[r²SCAN + T-matrix and Boltzmann transport] ZnInGaO4 (R3m), Sb_Zn defect, ordered supercell, q = +2, 1 unpaired e⁻, free carriers excluded as phonon scatterers, 1×10²⁰ defects/cm³, averaged over all directions (remark: this method missed its lab check on dopants that give free carriers; leaves out scattering by the defect's spin or reorientation; the real, disordered material conducts heat much less well): lattice thermal conductivity at 300 K with defect scattering from the mass difference only = 21.4 W/(m K)
[PBEsol (partly with r²SCAN force constants) + T-matrix and Boltzmann transport] 4H-carborundum (P63mc), Mn replacing C, 4H polytype, quasi-cubic (k) C site, charge +1, 2 unpaired electrons, Mn relaxed off the site, like an interstitial beside a vacancy, no free-carrier scattering, averaged over directions (remark: the same calculation in r2SCAN missed its lab check on dopants that give free carriers; the defect's scattering is probably a little low; leaves out scattering by the defect's spin or reorientation; rough, as it's largely extrapolated to long waves; from a small supercell, whose images affect the defect strongly): κL at 300 K with 1 × 10²¹ defects/cm³ = 56.2 W/(m K)
[PBEsol (partly with r²SCAN force constants) + T-matrix and Boltzmann transport] zinc-blende GaSb (F-43m), W on Ga's site, charge +1, 2 unpaired electrons, no free-carrier scattering (remark: the same calculation in r2SCAN missed its lab check on dopants that give free carriers; the defect's scattering is probably a little low; leaves out scattering by the defect's spin or reorientation; the host's gap nearly or wholly closes in this functional): lattice contribution to the thermal conductivity at 300 K with 1 × 10¹⁷ defects per cm³ = 29.9 W/(m K), lattice thermal conductivity at 300 K for a defect concentration of 1 × 10¹⁸ cm⁻³ = 29.2 W/(m K), lattice thermal conductivity κl (300 K, 1e19 defects/cm³) = 24.7 W/(m K), 300 K lattice thermal conductivity at a defect density of 1E20 cm-3 = 14.3 W/(m K), κL at 300 K with 1 × 10²¹ defects/cm³ = 5.92 W/(m K)
[PBEsol (partly with r²SCAN force constants) + T-matrix and Boltzmann transport] wurtzite ZnO (P6_3mc), Cu_Zn defect, charge state +1, 2 unpaired electrons, free-carrier scattering neglected, defect concentration 1 × 10²⁰ cm⁻³ (remark: the same calculation in r2SCAN missed its lab check on dopants that give free carriers; the defect's scattering is probably a little low; leaves out scattering by the defect's spin or reorientation; the change in the bonds probably reaches beyond the atoms calculated; from a small supercell, whose images affect the defect strongly; sensitive to a small gap between the defect's levels): in-plane (⊥ c) lattice thermal conductivity at 300 K = 34.3 W/(m K), lattice thermal conductivity along the c axis at 300 K = 40.4 W/(m K)